Crystal & Symmetry & System & Theory & Remark & Elastic Debye temperature [K] \\
\hline
Ta3PbC & Cmcm & - & r²SCAN & - & 261.0 \\
gadolinium oxide (GdO₂) & C2/m & - & r²SCAN & - & 384.5 \\
barium hafnium niobium oxide (BaHfNb₂O₈) & P-3m1 & - & r²SCAN & - & 287.4 \\
rhenium iron silicide (ReFe₂Si₃) & Cmmm & - & r²SCAN & doubtful & 503.4 \\
gadolinium indium sulfide (GdInS₂) & R-3m & - & r²SCAN & - & 240.7 \\
Hf-Nb-Ir compound Hf₃Nb₃Ir₂ & Pmm2 & - & GGA-PBEsol & - & 297.1 \\
palladium indium tin antimonide (Pd₄InSn₂Sb) & Pmm2 & - & HSE & - & 217.5 \\
cadmium selenate (CdSeO₄) & Cmcm & - & GGA-PBEsol & - & 294.8 \\
Al₄InNSb₄ & I-4 & at p = 1 GPa & GGA-PBEsol & - & 291.1 \\
O₈PbS₂Zn & P-3 & - & GGA-PBEsol & - & 337.4 \\
La4PTe2Se & P2/m & on the lattice of La4PTe2S & r²SCAN & - & 257.3 \\
palladium sulfide (PdS₅) & C2/m & - & GGA-PBEsol & - & 285.9 \\